amorphous ZnSnO3, Mn on Sn's site, mean over sites / HSE06 (remark: this method failed its lab check; a learned potential made the glass; only 3 of 6 sites gave a value) / U_eff (q = 0) 0.81 eV
O-Hf glass (33.3 at.% Hf, balance O), Fe on the Hf site (FeHf), site-averaged / HSE06 (remark: this method failed its lab check; a learned potential made the glass; only 1 of 6 sites gave a value) / U_eff (q = 0) 0.90 eV
Al-N glass (50 at.% N, balance Al), Co on the Al site (CoAl), site-averaged / HSE06 (remark: this method failed its lab check in oxides; a learned potential made the glass) / U_eff (q = -1) 2.44 eV